Calculated properties

hexagonal AlCTi2 (#194), B_i, ground-state configuration, B adjacent to 3 Al
functional: r2SCAN meta-GGA
ħω_min of the three B normal modes (frozen host): 14 meV
energy quantum of the second-highest of the three localised boron vibrations with the host held fixed: 65 meV
highest vibrational mode energy ħω of B (host atoms fixed): 65 meV